As2 Ca1 Ga1 Li1 (space group P3m1)
functional: HSE
calculated minimum direct energy gap: 0.204 eV